Computed values

According to r2SCAN+rVV10, ZnGaAlS4 (#82) has a lattice thermal conductivity along the a axis at room temperature from the Boltzmann transport equation with r2SCAN of 11.94 W/(m·K), a b-axis κl at room temperature obtained by solving the BTE with the r²SCAN functional of 11.94 W/(m·K), a c-axis lattice thermal conductivity at room temperature from the Boltzmann transport equation with r2SCAN of 15.06 W/(m·K), a thermal-conductivity-weighted median phonon mean free path at room temperature from r2SCAN BTE calculations of 185.9 nm, an average lattice thermal conductivity κL at room temperature without isotope scattering (Boltzmann transport equation, r2SCAN) of 13.34 W/(m·K) and a fractional four-phonon contribution to the inverse lifetime of heat-carrying phonons at room temperature from Boltzmann transport theory at the r2SCAN level of 6.6 %.